When aqueous [Mg(C6H6O7)(H2O)3] (octahedral, singlet, ligand bound by 1 alcohol OH and 2 carboxyl O, protonated at carboxyl O and coordinated alcohol O; ligand, in any protonation state: citrate) is calculated with B3LYP-D4/C-PCM with no outer waters, the shortest Mg–ligand bond distance among the carboxyl O donors is 2.010 angstrom, the length of the longest magnesium–carboxyl oxygen bond is 2.069 angstrom, the Mg–ligand alcohol OH bond length is 2.145 angstrom, the d_min(Mg–OH2) is 2.074 angstrom and the longest Mg–O(H2O) bond is 2.081 angstrom.